Calculated properties

bismoclite (bismuth oxychloride), scheme: MBD-FI, parts: layers | HSE06+MBD-FI (on r2SCAN+rVV10's structures) | HSE06 exfoliation energy per unit area with many-body dispersion (MBD-FI) 12.9 meV/Å²